BaMg2Au2 in I4/mmm
functional: DFT (r2SCAN)
volume: 25.3 Å³/atom

CuZnYSi2 in I-4m2, tetragonal
functional: MS2
volume: 16.1 Å³/atom

Al2CaC2 in P-3m1, trigonal
functional: r2SCAN+D3(BJ)
volume: 12.8 Å³/atom

Bi2In3 in P-3m1, trigonal
functional: r2SCAN+SOC
volume: 33.2 Å³/atom